Within PBEsol, monoclinic Cs₂AuCuTeSe (Cm) (1/1 superlattice) is found to have an orientationally averaged effective hole mass (harmonic average) of 0.398 mₑ, a G_VRH of 5.33 GPa, a polycrystalline Young's modulus (Hill) of 14.21 GPa, a highest Γ-point phonon frequency of the simulation cell of 296.3 cm-1, a polycrystalline Poisson's ratio ν (Hill average) of 0.334 and a polycrystalline P-wave velocity of 2.037 km/s.
monoclinic BaPbZn₂Sb₂F₂ (P2₁/m) (2/2 superlattice) was studied in r2SCAN (remark: doubtful: the gap is so narrow that the bands may be inverted), where its orientationally averaged effective hole mass (harmonic average) equals 0.259 mₑ.
monoclinic K₂CeI₅Br (Cm) was studied in r2SCAN (remark: doubtful), where its orientationally averaged effective hole mass (harmonic average) equals 1.327 mₑ.
monoclinic RbScSeS (Pc) (2/2 superlattice) was studied in HSE06 (remark: doubtful), where its orientationally averaged effective hole mass (harmonic average) equals 0.534 mₑ.
Within PBEsol, tetragonal B₂AsP (P4̄m2) (1/1 superlattice) is found to have an orientationally averaged effective hole mass (harmonic average) of 0.251 mₑ and a median of the energy distribution of optical transitions of 5.694 eV.
LN-type ZnSnO₃ was studied in PBEsol, where its orientationally averaged effective hole mass (harmonic average) equals 2.191 mₑ.
trigonal SnSeS (P3m1) (2/2 superlattice) was studied in rev-vdW-DF2, where its orientationally averaged effective hole mass (harmonic average) equals 1.117 mₑ.
rhombohedral CuCNSe (R3m) was studied in LDA, where its orientationally averaged effective hole mass (harmonic average) equals 0.503 mₑ.
orthorhombic Li₄SiGeTe₆ (Pmm2) (1/1 superlattice) was studied in r2SCAN (remark: doubtful: the gap is so narrow that the bands may be inverted), where its orientationally averaged effective hole mass (harmonic average) equals 0.765 mₑ.
Within TASK, ScGaN2 (Pmc21) (remark: doubtful) is found to have an orientationally averaged effective hole mass (harmonic average) of 2.870 mₑ.
Within r2SCAN, trigonal Cu₂C₂N₂SeS (P3m1) (2/2 superlattice) is found to have an orientationally averaged effective hole mass (harmonic average) of 0.698 mₑ.
Within PBEsol, orthorhombic YS₂ (Immm) is found to have an orientationally averaged effective hole mass (harmonic average) of 0.473 mₑ and a median of the energy distribution of optical transitions of 5.218 eV.